DFT results

rev-vdW-DF2//r2SCAN+rVV10 run on BCl3 on α-cristobalite SiO2(101) with 4.9 NH2/nm², non-dissociative adsorption, θ = 0.61 nm⁻² (remark: not checked against measurements; the surface is metastable, as it has a lower form) finished: energy of adsorption, negative when adsorption is favorable = -1.51 eV
ωB97M-V//r2SCAN+rVV10 run on CaF2 (111), reaction Ca(OCH3)2* → Ca vacancy + Ca(OCH3)2(g) at a top Ca atom (originally bonded to 7 F), A = 1.52 nm² per surface cell (remark: not checked against measurements) finished: desorption energy of the volatile etch product = 6.39 eV
RPBE on r2SCAN+rVV10 geometries run on tetragonal P4mm BaTiO3 (001) grown on a SrO-terminated SrRuO3(001) bottom electrode and capped with an Ag(001) top electrode, in short circuit, TiO2-ended film 17 cation planes thick, cubic perovskite SrRuO3 and fcc Ag in-plane matched to the film, abrupt single-domain, polarization pointing down (remark: the same calculation in HSE06 missed its lab check; sensitive to spin; carriers spilled into the film in r2SCAN+rVV10, so barriers and fields reflect a pinned band edge, not the interface) finished: electron barrier Φe at the interface with negative bound polarization charge = -0.05 eV, conduction-band offset from the electrode Fermi level (P toward the interface) = 0.04 eV, p-type SBH (polarization away from the interface) = 1.96 eV, Φp (P pointing toward the interface) = 1.87 eV
PBEsol on rescaled r2SCAN geometries run on Ru2Al3 in I4/mmm, suspended (110)-oriented film, 0.65 nm in thickness,, 3-layer slab (remark: not checked against measurements) finished: E − E_bulk per atom at 0 K = 0.584 eV atom⁻¹, excess energy per unit nominal surface area at 0 K = 2.26 J/m^2
PBEsol run on Ga-substituted polar orthorhombic ZrO2 with Ga on 6.25% of cation sites and 1.56% of the O sites vacant to compensate it, biaxially strained (-1%) (001) film, single Zr30Ga2O63 SQS, coherent polarization reversal, O-crossing path through Pbcm (cation planes traversed) (remark: the same calculation in r2SCAN+rVV10 missed its lab check; real films switch at far lower fields) finished: intrinsic Ec from the steepest slope of the path (forward) = 14.6 MV/cm, Ec (intrinsic, max. path slope, backward) = 12.1 MV/cm
HSE06 run on bixbyite In2O3 in Ia-3, Zn on In's site next to Zn on In's site, charge -1, spin 1/2, on the In site with 6 O at a mean 2.18 Å and the In site with 6 O at a mean 2.19 Å, about C1 symmetry, nucleus: O with 1 Zn at 2.07 Å and 2 In at 2.25 Å, with the most spin (remark: this charge is never the stable one) finished: ¹⁷O principal hyperfine coupling constant (smallest in magnitude) = 73.6 MHz, ¹⁷O HFC principal value Aii (second largest in magnitude) = 74.0 MHz, oxygen-17 hyperfine interaction tensor eigenvalue farthest from zero = -261 MHz, core correction A1c to the ¹⁷O Fermi-contact hyperfine coupling = 97.3 MHz
r2SCAN run on amorphous Ga-Zn oxide (Ga:Zn = 2:1), O atom (bonded to 2 Ga and 1 Zn; 3.45 Å from the defect) at an O vacancy holding one H (charge +1; as H on metal; the missing O was bonded to 3 Ga; nearest metals Ga at 1.8 Å, Ga at 1.9 Å, Ga at 2.8 Å, Ga at 3.5 Å and Ga at 3.7 Å) (remark: not checked against measurements; a learned potential made the glass; includes a lasting rearrangement of the glass; without the cell's charged background, about 0.2 eV higher per unit of positive charge; with the core hole its sign may differ) finished: initial-state ΔBE(O 1s) vs. the O mean in the defect-free film = -0.52 eV, change in the atom's initial-state O 1s binding energy on introducing the defect = -0.08 eV
rev-vdW-DF2 run on CH3CH(CH3)OH adsorbed on Ru(0001) precovered with 1.9 chd per nm², 1.59 nm² cell, chd: 1,3-cyclohexadiene (remark: this method missed its lab check on clean surfaces; the clean surface's cell may differ in width) finished: adsorption energy relative to that on the clean surface (positive = destabilized) = 0.15 eV